{"formula": "trigonal Zn3CdMg2Te6", "sg": "#156", "case": "Sb_{Te} (site 4 of 6), doped with 4.17% antimony", "xc": "PBEsol", "lattice parameter a [angstrom]": 4.405, "c-axis length [angstrom]": 21.91, "avg. dopant–NN distance (4 neighbors) [angstrom]": 2.607, "relative variation of the volume per atom [%]": -0.161}